Simulation summary

crystal, case, method, remark, result
SiH4 on F-precovered Ru(0001) (11.8 F/nm²), 1.02 nm² cell, optB88-vdW//rev-vdW-DF2, the same calculation in rev-vdW-DF2 missed its lab check on clean surfaces, adsorption energy (negative if bound) -0.82 eV
"1,3-CHD(ads) on Rh(100)", "chd: 1,3-cyclohexadiene", optB88-vdW//rev-vdW-DF2, the same calculation in rev-vdW-DF2 missed its lab check, adsorption energy (negative if bound) -2.59 eV; formation energy (against CH4(g) and H2(g)) 3.92 eV
MoF6 adsorbed on Si-terminated Mo3Si(110) precovered with 3.0 N(CH3)2 per nm², 1.35 nm² cell, r2SCAN+rVV10//rev-vdW-DF2, "the same calculation in rev-vdW-DF2 missed its lab check on clean surfaces; the layer rearranges into a higher form than its reference, and a lower one may exist", adsorption energy (negative if bound) -2.63 eV; change in adsorption energy from the clean surface (positive if weaker) -0.05 eV
"CO/α-Al2O3(1-102) adsorption system, bare surface", "coverage 0.82 per nm², intact", HSE06-D3//r2SCAN+rVV10, -, adsorption energy (negative if bound) -0.69 eV
"N2 adsorbed on fluorinated bixbyite In2O3(111), with 3.4 bridging F per nm²", "coverage 0.56 per nm², intact", HSE06-D3//r2SCAN+rVV10, not checked against measurements, adsorption energy (negative if bound) -0.26 eV
adsorbed CH3OH on Ir(100), -, rev-vdW-DF2, this method missed its lab check, "adsorption energy (negative if bound) -0.76 eV; formation energy (against CH4(g), H2O(g) and H2(g)) 0.42 eV"
Co(acac)2 adsorbed on Co/Si-terminated CoSi(100) precovered with 5.1 CH3 per nm², "1.56 nm² cell, acac: acetylacetonate", optB88-vdW//rev-vdW-DF2, the same calculation in rev-vdW-DF2 missed its lab check on clean surfaces, adsorption energy (negative if bound) -1.00 eV
"SiF4 adsorbed on Si0.5Ge0.5(100) terminated by OH at every dimer Si and H at every dimer Ge, on alternating sides of the row", "coverage 0.82 per nm², intact", ωB97M-V//r2SCAN+rVV10, not checked against measurements; one random arrangement of the alloy, adsorption energy (negative if bound) -0.46 eV